First-principles data

formula, symmetry, theory, mean separation ⟨d⟩ between ytterbium and its 7 closest neighbors [Å], mean separation ⟨d⟩ between lanthanum and its 7 closest neighbors [Å]
LaYbH2O4, Pm, DFT-r2SCAN, 2.319, 2.463